Computed values

Q: What does r²SCAN give for a neutral germanium interstitial in La$_2$Al$_2$Ge (Cmcm) (30-atom cell, from the pure elements)?
A: The formation energy is 1.82 eV.

Task: estimate the MS1 result for a neutral sulfur interstitial in AuCu$_2$GaS$_4$ (I$\bar{4}$2m) (32-atom cell, from the pure elements) (remark: doubtful: it includes the strain energy of another functional's geometry).
Answer: formation energy 1.42 eV

Task: estimate the HSE result for a neutral Bi-on-S antisite in AuBiOS (Cmme) (32-atom cell, from the pure elements) (remark: doubtful: it includes the strain energy of another functional's geometry).
Answer: formation energy 2.69 eV

Q: What does GGA-PBEsol give for a neutral indium interstitial in La$_4$InTe$_3$ (I4/mmm) (32-atom cell, from the pure elements)?
A: The formation energy is 2.55 eV.